With r²SCAN, we obtain for an O atom (bonded to 2 In and 1 Ga; 3.05 Å from the defect) at an O vacancy holding one H (charge +1; as H on metal; the missing O was bonded to 1 In, 1 Ga and 1 Zn; nearest metals Ga at 1.8 Å, Zn at 1.9 Å, In at 2.2 Å, Zn at 3.2 Å and Ga at 3.2 Å) in amorphous InGaZnO<sub>4</sub> quenched at 270 K/ps (remark: such values missed their lab check; a learned potential made the glass) a NQCC C_Q for ¹⁷O of 4.70 MHz and a η (EFG) of 0.38.